Calculated properties

Crystal & Symmetry & System & Functional & Result \\
\hline
Zr₂Ni₃CuGa₂ & P3m1, No. 156 & - & DFT (r2SCAN) & mean density of states in a window of roughly ±0.4 eV centred on E_F 0.523 states/eV per atom \\
BaPb₂C₂O₆F₂ & R-3m, No. 166 & two-dimensional structure, 3-layer-thick film & rVV10 & computed direct band gap 3.720 eV \\
BaSr₂GaO₄F & I4/mcm, No. 140 & Cd replacing Ga (Cd_Ga), 1 out of 4 & BEEF-vdW & total spin moment per cell 1.004 μ_B; maximum site-projected spin moment 0.167 μ_B \\
V3CoNi2 & P4/mmm & - & DFT (PBEsol) & mean density of states in a window of roughly ±0.2 eV centred on E_F 0.979 states/eV per atom; G_H 85.66 GPa; Young's modulus E in the Hill approximation 229.0 GPa; stiffness matrix element C11 404.7 GPa; stiffness matrix element C12 115.0 GPa; stiffness matrix element C13 171.5 GPa \\